DFT results

| Crystal | Space group | Method | Formation energy [eV per atom] |
|---|---|---|---|
| Cd2HgSe2S | Cm | PET-OMAD-S (machine-learned potential) | -0.45 |
| SbAlPAs | R3m | SevenNet-l3i5 (machine-learned potential) | -0.15 |
| HfZrAsP | R3m | MS-B86bl | -1.27 |
| Y3Au2Ag | P4/mmm | PBEsol | -0.70 |
| MgPbBeSnTe4 | P2/m | PBEsol | -0.29 |
| Sc2Ga | I4/mmm | PBEsol | -0.44 |
| YLaNi4Ga2 | P-6m2 | SOGGA | -0.53 |
| AgAlB4 | P6/mmm | MACE-MPA-0 (machine-learned potential) | 0.14 |